| Compound | Functional | Shortest bond from adsorbate Ru to surface Ru [Å] | Shortest bond from adsorbate C to surface Ru [Å] | Shortest bond from adsorbate H to surface Ru [Å] | Longest Ru-C bond length within the adsorbate [Å] | Longest C-C bond length within the adsorbate [Å] | C-H bond length within the adsorbate [Å] |
|---|---|---|---|---|---|---|---|
| Ru(CH3C(CH2)CHC(CH2)CH2)(EtCp) adsorbed on Ru(10-15) | rev-vdW-DF2 | 2.49 | 2.14 | 1.92 | 2.25 | 1.53 | 1.16 |